Computed values

bilayer of HfSSe (Se-Hf-S from the bottom) on HfS₂ in AbC CaB stacking, site order bottom to top, uppercase = anion, coherently strained layers | HSE06-D3(BJ) on r2SCAN+rVV10 geometries (remark: not checked against measurements; sensitive to the layer spacing, which this method didn't relax) | stacking energy relative to AbC AbC: 120.87 meV per unit cell
parallel bilayer of GeI2 in AbC CaB stacking, site order: bottom to top, uppercase = anion | HSE06-D3(BJ) on r2SCAN+rVV10 geometries (remark: not checked against measurements; sensitive to the layer spacing, which this method didn't relax) | stacking energy relative to AbC AbC: 101.79 meV per unit cell
PtSSe monolayer (Se-Pt-S from the bottom) on PtSe₂, the upper layer displaced by 5/6 of the long diagonal of the cell relative to AbC CaB stacking, sites lettered from the bottom, anions upper-case, strained to a shared lattice, AbC AbC at 1/3 | r2SCAN+rVV10 (remark: not checked against measurements) | stacking energy relative to AbC AbC: 58.18 meV per unit cell | interlayer gap Δz between the interfacial atomic planes: 3.534 Å | electrostatic potential difference (vacuum above minus vacuum below): -715.7 mV
parallel bilayer of CdI2-type ZnBr2 on PtSe2 in AbC CaB stacking, site order bottom to top, uppercase = anion, coherently strained layers | HSE06-D3(BJ) on r2SCAN+rVV10 geometries (remark: not checked against measurements; sensitive to the layer spacing, which this method didn't relax) | stacking energy relative to AbC AbC: 101.33 meV per unit cell
a bilayer of ZrSSe (Se-Zr-S from the bottom) on ZrSe2 with its upper layer shifted 5/6 of the cell's long diagonal from AbC CaB stacking, sites lettered from the bottom, anions in capitals, strained to a common lattice, AbC AbC is at 1/3 | r2SCAN+rVV10 (remark: not checked against measurements) | stacking energy relative to AbC AbC: 59.04 meV per unit cell | interlayer gap Δz between the interfacial atomic planes: 3.478 Å | electrostatic potential difference (vacuum above minus vacuum below): 87.8 mV
PtSSe monolayer (Se-Pt-S from the bottom) on HfS₂, the upper layer displaced by 1/6 of the long diagonal of the cell relative to AbC CaB stacking, sites lettered from the bottom, anions upper-case, strained to a shared lattice, AbC AbC at 1/3 | r2SCAN+rVV10 (remark: not checked against measurements) | stacking energy relative to AbC AbC: 48.73 meV per unit cell | interlayer gap Δz between the interfacial atomic planes: 3.452 Å | electrostatic potential difference (vacuum above minus vacuum below): -666.0 mV
a bilayer of BiTeI (Te-Bi-I from the bottom) with its upper layer shifted 1/6 of the cell's long diagonal from AbC CaB stacking, sites lettered from the bottom, anions in capitals, AbC AbC is at 1/3 | r2SCAN+rVV10 (remark: not checked against measurements) | stacking energy relative to AbC AbC: 59.34 meV per unit cell | interlayer gap Δz between the interfacial atomic planes: 3.770 Å | electrostatic potential difference (vacuum above minus vacuum below): -759.8 mV
bilayer of SnSSe (Se-Sn-S from the bottom) on SnSSe (S-Sn-Se from the bottom) in AbC BcA stacking, site order: bottom to top, uppercase = anion | optB86b-vdW (remark: not checked against measurements; sensitive to the choice of valence shells) | stacking energy relative to AbC AbC: 21.42 meV per unit cell | interlayer gap Δz between the interfacial atomic planes: 3.152 Å
bilayer of ZrSSe (S-Zr-Se from the bottom) with its upper layer shifted 5/12 of the cell's long diagonal from AbC CaB stacking, stacking written bottom to top (capitals = anions), AbC AbC at 1/3 | r2SCAN+rVV10 (remark: not checked against measurements) | stacking energy relative to AbC AbC: 11.84 meV per unit cell | interlayer gap Δz between the interfacial atomic planes: 3.119 Å | electrostatic potential difference (vacuum above minus vacuum below): -125.7 mV
bilayer of HfSSe (S-Hf-Se from the bottom) on ZrS₂ in AbC CaB stacking, site order bottom to top, uppercase = anion, coherently strained layers | LDA (remark: not checked against measurements) | stacking energy relative to AbC AbC: 68.06 meV per unit cell | interlayer gap Δz between the interfacial atomic planes: 3.334 Å | electrostatic potential difference (vacuum above minus vacuum below): 10.5 mV
parallel bilayer of CdI2-type ZnCl2 on HfS2 with its upper layer shifted 5/6 of the cell's long diagonal from AbC CaB stacking, sites lettered from the bottom, anions upper-case, strained to a shared lattice, AbC AbC at 1/3 | r2SCAN+rVV10 (remark: not checked against measurements) | stacking energy relative to AbC AbC: 38.10 meV per unit cell | interlayer gap Δz between the interfacial atomic planes: 3.413 Å | electrostatic potential difference (vacuum above minus vacuum below): 76.8 mV
parallel bilayer of MgBr2 in AbC CaB stacking, site order: bottom to top, uppercase = anion | HSE06-D3(BJ) on r2SCAN+rVV10 geometries (remark: not checked against measurements; sensitive to the layer spacing, which this method didn't relax) | stacking energy relative to AbC AbC: 68.34 meV per unit cell